r2SCAN gives the (010) surface of LuYO4 in Cm (9.1 Å film) a CBM depth below vacuum of 1.17 eV.